[r²SCAN] monoclinic HfO2 (P21/c), H interstitial adjacent to an In-on-Hf substitution (H_i–In_Hf), in the q = 0 charge state (remark: such values missed their lab check, which had only other elements): initial-state Hf 4f binding-energy shift from the perfect crystal (one atom 2.9 Å from the defect's centre) = 0.10 eV, initial-state Hf 4f binding-energy shift from the perfect crystal (one atom 3.1 Å from the defect's centre) = 0.19 eV, initial-state Hf 4f binding-energy shift from the perfect crystal (one atom 4.1 Å from the defect's centre) = 0.03 eV